{"compound": "orthorhombic LuTaO₄", "space_group": "Pmn2₁", "method": "DFT-LDA", "electron effective mass [m_e]": 0.98}
{"compound": "cubic Ag₄Br₃Cl", "space_group": "Pm-3m", "method": "revPBE", "electron effective mass [m_e]": 0.22}